First-principles data

clean m-HfO₂(1̄11), O atom (bonded to H and C, and to Hf of the surface; donating an H bond to O) of intact adsorbed CF3COOH, coverage 0.76 per nm² / HSE06 ΔSCF on r2SCAN+rVV10 geometries (remark: its lab check passed, but had no case like this; at best metastable, as a reacted form is lower; a bond of the surface opens) / O 1s binding energy (referenced to the vacuum level of the adsorbate-free surface, calibrated to one measured line): 538.10 eV / O 1s chemical shift referenced to the substrate's own O 1s line: 2.62 eV
hydroxylated α-cristobalite SiO₂(101) (single silanols, 4.9 OH/nm²), surface O atom (bonded to Si, and to Sr of the adsorbate; 0.3 Å below the adsorbate-free surface's top heavy atom) beside reacted Sr(C5Me5)2 (split into C10H15Sr (on O) and C10H16 (with H from the slab, with no bond to the surface)), coverage 0.61 per nm² / HSE06 ΔSCF on r2SCAN+rVV10 geometries (remark: its lab check passed, but had no case like this; other products may be lower) / O 1s binding energy (referenced to the vacuum level of the adsorbate-free surface, calibrated to one measured line): 535.01 eV / O 1s chemical shift referenced to the substrate's own O 1s line: -2.94 eV